Computed values

Calculations on MnAlF5 (Immm) (+2.4% biaxial strain in the (100) plane) with HSE06 yield a net magnetization of 0.71 μB per atom.
With r²SCAN, we obtain for Br$_{6}$Li$_{2}$Mo (R$\bar{3}$, rhombohedral) a net magnetization of 0.22 μB per atom.
Calculations on MnNbTa (Imma, orthorhombic) with HSE06 (remark: doubtful: it relaxed to a cell whose proportions differ from the given one's by over 8%) yield a net magnetization of 0.64 μB per atom.
With r²SCAN, we obtain for Nb2Fe (P-3m1) (on the lattice of Nb2Ru) a net magnetization of 0.41 μB per atom.